DFT results

Task: estimate the r2SCAN meta-GGA result for ScTi₂W₂NiCu₃ (space group I4mm, No. 107).
Answer: rms Fermi velocity 3.47 10⁵ m/s

Q: What does r2SCAN meta-GGA give for TiNiCu₂ (space group I4/mmm, No. 139)?
A: The rms Fermi velocity is 3.39 10⁵ m/s, the ωp,a is 4.59 eV, the unscreened plasma frequency along b is 4.59 eV and the c-axis plasma frequency is 2.23 eV.

Task: estimate the r2SCAN meta-GGA result for Sr3LaAl8 (space group R3m).
Answer: rms Fermi velocity 6.00 10⁵ m/s, ωp,a 4.19 eV, unscreened plasma frequency along b 4.19 eV and c-axis plasma frequency 3.66 eV

Task: estimate the r2SCAN meta-GGA result for Ti₃Re₂NiCu₃ (space group I4mm, No. 107).
Answer: rms Fermi velocity 2.58 10⁵ m/s